DFT results

Task: estimate the AM05 result for tetragonal Ga2Al4P3Sb3 (P-4m2) (P-4m2 order with 44% unlike pairs).
Answer: formation enthalpy -0.2 eV/atom

Task: estimate the DFT (LDA) result for monoclinic PbSn2Se3 (P2_1/m) (remark: doubtful: it includes the strain energy of another functional's geometry).
Answer: formation enthalpy -0.4 eV/atom